Computed values

When Na5(CN2)2(N3) (P-1, no. 2) is calculated with hybrid DFT (HSE06), the calculated least direct gap is 4.66 eV.
We ran anisotropic Eliashberg theory in PBEsol on CaC (C2/m, no. 12) and found that its superconducting temperature by anisotropic Eliashberg theory is 0.2 K.